Calculated properties

| Compound | Space group | System | Theory | Remark | Result |
|---|---|---|---|---|---|
| rhombohedral germanium monotelluride | - | Sb_Ge center | r2SCAN+rVV10 with HSE06 band edges + a hydrogenic model with r2SCAN's band mass | spin-orbit coupling matters here, and is left out; this method missed its lab check | transition level above valence band (+1/0) 0.72 eV; transition level below conduction band (+1/0) 0.00 eV |
| silicon (Si) | - | S_Si–V_Si complex, spin magnetic moments of 0 and 1 μB in charge states 0 and -1, respectively | DD-r2SCAN | the spin is unsure | transition level above valence band (0/-1) 0.99 eV; transition level below conduction band (0/-1) 0.16 eV |
| α-stannous oxide | P4/nmm, tetragonal | Ag_Sn center | DD-RSH-CAM + a hydrogenic model with r2SCAN's band mass | an unsure finite-size correction; less sure for a partly filled d or f shell; the host's gap may be too wide; this method missed its lab check | transition level above valence band (0/-1) 0.11 eV; transition level below conduction band (0/-1) 0.39 eV |
| alpha-quartz SiO2 | P3221 | C on Si's site, in its lowest form at each charge | r2SCAN meta-GGA | not checked against measurements | transition level above valence band (+1/0) 0.08 eV; pressure coefficient of the transition level's height above the valence band (+1/0) -92 meV/GPa; pressure coefficient of the transition level's depth below the conduction band (+1/0) 185 meV/GPa |
| bixbyite indium(III) oxide | - | Ni_In center, site 8a, first coordination shell 6 × O, average site–O distance 2.18 Å | r2SCAN with HSE06 band edges | less sure for a partly filled d or f shell; the host's gap may be too narrow; this method missed its lab check | transition level above valence band (+1/0) 1.70 eV; transition level below conduction band (+1/0) 0.91 eV; transition level above valence band (0/-1) 2.06 eV; transition level below conduction band (0/-1) 0.55 eV |
| P adatom on free-standing monolayer h-BN | - | - | dielectric-dependent range-separated hybrid r2SCAN | such values missed their lab check | transition level above valence band (+1/0) 1.94 eV; transition level relative to the vacuum level (+1/0) -5.90 eV; transition level above valence band (0/-1) 5.49 eV; transition level relative to the vacuum level (0/-1) -2.35 eV |
| 2H-tungsten disulphide | P6_3/mmc, hexagonal | Bi_W center | G0W0@r2SCAN + r2SCAN+rVV10 relaxation energies | not converged with the cell's size; spin-orbit coupling matters here, and is left out; a charge may not be stable; a lower state may be missing; not checked against measurements | transition level above valence band (-1/-2) 1.28 eV |
| 2H-tungsten diselenide | - | Fe_i center | HSE06 hybrid DFT | a lower state may be missing; less sure for a partly filled d or f shell; this method missed its lab check | transition level above valence band (+1/0) 1.41 eV; transition level below conduction band (+1/0) 0.10 eV |